With PBEsol+DMFT at 600 K with no U on the anions, paramagnetic, at long wavelengths, we obtain for MnSO4 (Cmcm) a static electronic refractive index (DFT+DMFT) of 1.71. With r2SCAN+DMFT at 600 K with no U on the anions, paramagnetic, at long wavelengths, we obtain for Cr3O6V (R3, rhombohedral) (double counting: following, bands: r2scan, kelvin: 600, wavelength: 633) a static electronic refractive index (DFT+DMFT) of 2.69.